Calculated properties

Na2DyBiSe4 (space group P2/m) by r²SCAN+rVV10 => mean Bader basin volume (Na) 9.6 Å³, mean Bader basin volume (Dy) 16.5 Å³, mean Bader basin volume (Bi) 22.9 Å³, mean Bader basin volume (Se) 36.8 Å³
Ca5InAl2 (space group I4/mcm) by r²SCAN => mean Bader basin volume (Ca) 18.0 Å³, mean Bader basin volume (In) 70.9 Å³, mean Bader basin volume (Al) 46.3 Å³
FeF3 (iron(III) fluoride) (space group C2/m) by r²SCAN+U+rVV10 => mean Bader basin volume (Fe) 7.4 Å³, mean Bader basin volume (F) 15.0 Å³
Dy2Ni3B6 (space group Cmmm) by r²SCAN => mean Bader basin volume (Dy) 13.6 Å³, mean Bader basin volume (Ni) 11.3 Å³, mean Bader basin volume (B) 8.9 Å³
C17H13ClN4O (space group P-1) by r²SCAN+rVV10 => mean Bader basin volume (C) 10.1 Å³, mean Bader basin volume (H) 5.5 Å³, mean Bader basin volume (O) 18.6 Å³, mean Bader basin volume (N) 15.7 Å³, mean Bader basin volume (Cl) 29.8 Å³
Hf4C2As (space group Cmcm) by r²SCAN => mean Bader basin volume (Hf) 13.8 Å³, mean Bader basin volume (C) 14.7 Å³, mean Bader basin volume (As) 24.0 Å³
KBeScS3 (space group Cmcm) by r²SCAN => mean Bader basin volume (K) 20.9 Å³, mean Bader basin volume (Be) 2.1 Å³, mean Bader basin volume (Sc) 9.8 Å³, mean Bader basin volume (S) 31.7 Å³
Li4BaN2 (space group I41/amd) by r²SCAN => mean Bader basin volume (Li) 3.7 Å³, mean Bader basin volume (Ba) 29.1 Å³, mean Bader basin volume (N) 29.8 Å³
BaAg2SbAs (space group P4/nmm) by r²SCAN+rVV10 => mean Bader basin volume (Ba) 26.8 Å³, mean Bader basin volume (Ag) 21.4 Å³, mean Bader basin volume (Sb) 31.1 Å³, mean Bader basin volume (As) 24.0 Å³
LiCu2P2 (space group I4/mmm) by r²SCAN => mean Bader basin volume (Li) 3.9 Å³, mean Bader basin volume (Cu) 13.0 Å³, mean Bader basin volume (P) 20.4 Å³
YAu3Zn2 (space group P63/mmc) by r²SCAN => mean Bader basin volume (Y) 15.1 Å³, mean Bader basin volume (Au) 22.9 Å³, mean Bader basin volume (Zn) 13.7 Å³
ScPd12Sn3 (space group P4/mmm) by r²SCAN => mean Bader basin volume (Sc) 9.9 Å³, mean Bader basin volume (Pd) 16.6 Å³, mean Bader basin volume (Sn) 15.5 Å³
La2CoCuZn (space group P21/m) by r²SCAN => mean Bader basin volume (La) 24.5 Å³, mean Bader basin volume (Co) 18.4 Å³, mean Bader basin volume (Cu) 22.8 Å³, mean Bader basin volume (Zn) 18.0 Å³
Ca6BiO8 (space group Fm-3m) by r²SCAN => mean Bader basin volume (Ca) 12.0 Å³, mean Bader basin volume (Bi) 14.9 Å³, mean Bader basin volume (O) 17.0 Å³
Ba3Pt4In2Ga2 (space group P-3m1) by r²SCAN => mean Bader basin volume (Ba) 27.2 Å³, mean Bader basin volume (Pt) 32.1 Å³, mean Bader basin volume (In) 21.5 Å³, mean Bader basin volume (Ga) 21.0 Å³
Mn3Pd2Pt3 (space group Cmmm) by r²SCAN => mean Bader basin volume (Mn) 10.5 Å³, mean Bader basin volume (Pd) 15.9 Å³, mean Bader basin volume (Pt) 18.5 Å³
Ba3CdRe2O9 (space group P-3m1) by r²SCAN => mean Bader basin volume (Ba) 21.8 Å³, mean Bader basin volume (Cd) 12.7 Å³, mean Bader basin volume (Re) 10.2 Å³, mean Bader basin volume (O) 12.4 Å³
CaY2F8 (space group Fmm2) by r²SCAN => mean Bader basin volume (Ca) 12.4 Å³, mean Bader basin volume (Y) 11.8 Å³, mean Bader basin volume (F) 15.5 Å³
Fe2HBr8 (space group C2/m) by r²SCAN+U+rVV10 => mean Bader basin volume (Fe) 12.3 Å³, mean Bader basin volume (H) 3.7 Å³, mean Bader basin volume (Br) 37.4 Å³
P2H4I3 (space group C2/c) by r²SCAN+rVV10 => mean Bader basin volume (P) 18.1 Å³, mean Bader basin volume (H) 9.5 Å³, mean Bader basin volume (I) 44.3 Å³
Zr3Co8Ga (space group P3m1) by r²SCAN => mean Bader basin volume (Zr) 13.4 Å³, mean Bader basin volume (Co) 13.4 Å³, mean Bader basin volume (Ga) 15.2 Å³
KC8 (space group Fddd) by r²SCAN => mean Bader basin volume (K) 23.7 Å³, mean Bader basin volume (C) 10.4 Å³
BaSr4Ca3 (space group P4/nmm) by r²SCAN => mean Bader basin volume (Ba) 48.6 Å³, mean Bader basin volume (Sr) 45.7 Å³, mean Bader basin volume (Ca) 62.1 Å³
Cs2ZrBr4Cl2 (space group C2/m) by r²SCAN+rVV10 => mean Bader basin volume (Cs) 37.1 Å³, mean Bader basin volume (Zr) 12.3 Å³, mean Bader basin volume (Br) 36.8 Å³, mean Bader basin volume (Cl) 32.1 Å³